Calculated properties

| crystal | space group | system | method | remark | ΔE_f [eV] |
|---|---|---|---|---|---|
| wurtzite InN | P63mc | neutral In vacancy, 36-atom cell, N-rich | PET-OMat-S (machine-learned potential) | - | 6.14 |
| tetragonal disilver oxide (Ag2O) | P42/nnm, #134 | neutral oxygen vacancy (VO), (001) biaxial strain ε = +1.5%, 24-atom cell, Ag-rich limit | MACE-MPA-0 (machine-learned potential) | - | 0.55 |
| Ruddlesden–Popper Ba3O7Zr2 | - | neutral hydrogen interstitial defect (H_i), 24-atom cell, μ_i = μ_i(pure element) | DFT (PBEsol) | - | 1.64 |
| tetragonal ordered Ba0.5Sr0.5Si2 | I-4m2, #119 | neutral strontium vacancy (VSr), 30-atom cell, μ_i = μ_i(pure element) | DFT (PBE) | doubtful: it includes the strain energy of another functional's geometry | 3.36 |
| rhombohedral BiLi2NbO6 | R3, #146 | neutral lithium antisite on the niobium site (LiNb), 40-atom cell, μ_i = μ_i(pure element) | DFT (PBEsol) | - | 11.36 |
| hexagonal tungsten silicide | P6222, #180 | neutral tungsten vacancy (VW), 27-atom simulation cell, W-rich chemical potentials | DFT (PBE) | - | 1.90 |
| trigonal AsIn3NSb | P3m1, #156 | neutral indium vacancy (VIn) (next to 1 As and 3 Sb), 24-atom cell, μ_i = μ_i(pure element) | MACE-MPA-0 (machine-learned potential) | - | 0.50 |
| NaCl-type stannous telluride | - | neutral lithium interstitial defect (Li_i), 32-atom simulation cell, Sn-rich chemical potentials | DFT (PBE) | doubtful | -0.51 |
| rhombohedral C5Ti8 | R-3m, #166 | neutral titanium vacancy (VTi) (3-fold site), 26-atom simulation cell, Ti-rich chemical potentials | SevenNet-l3i5 (machine-learned potential) | - | 3.50 |
| cubic Al12W | Im-3, #204 | neutral boron interstitial defect (B_i), 26-atom simulation cell, Al-rich chemical potentials | DFT (PBE) | - | 0.94 |
| orthorhombic N6NbTa5 | Pmm2, #25 | neutral niobium antisite on the tantalum site (NbTa) (site 1 of 3), 24-atom cell, μ_i = μ_i(pure element) | DFT (PBEsol) | - | -0.04 |
| Ga4As3P | P-43m | neutral As-on-P antisite, 32-atom cell, from the pure elements | PW91 | - | 0.09 |
| trigonal Cd3SeTe2 | P3m1, #156 | neutral selenium vacancy (VSe), 24-atom cell, μ_i = μ_i(pure element) | BLYP | doubtful: it includes the strain energy of another functional's geometry | 2.35 |
| monoclinic Al2GaN4Sc | Cm, #8 | neutral scandium self-interstitial (Sc_i), 32-atom cell, μ_i = μ_i(pure element) | PET-OMAD-S (machine-learned potential) | - | 3.08 |
| monoclinic ordered AlP0.6As0.4 | Cm, #8 | neutral phosphorus vacancy (VP) (site 3 of 3), 30-atom cell, μ_i = μ_i(pure element) | WC | doubtful: it includes the strain energy of another functional's geometry | 3.96 |
| cubic K2NbO6Ta | Fm-3m, #225 | neutral niobium vacancy (VNb), 40-atom cell, μ_i = μ_i(pure element) | MACE-MPA-0 (machine-learned potential) | - | 16.21 |